Calculated properties

- Bi1 Ga1 Ir2 Nb2 (space group Fdd2), Ni_Ir defect, sublattice concentration 1/8: HSE06 calculated largest gap near EF 1.057 eV, calculated HOMO-LUMO energy gap ΔEHL 0.000 eV